Calculated properties

Ba-Sc-Sn compound BaScSn (P4/nmm) | r2SCAN | ΔH_f: -0.69 eV atom⁻¹
SrTa2O6 (P-31m) | MACE-MPA-0 (machine-learned potential) | ΔH_f: -3.20 eV atom⁻¹